Crystal; Symmetry; Method; Remark; Energy of mixing from CsRbPdCl6 and CsRbPdBr6 in the F-43m structure [meV/atom]
Br₅ClCsPdRb; No. 44; HSE06 hybrid DFT; doubtful: it includes the strain energy of another functional's geometry; 1.574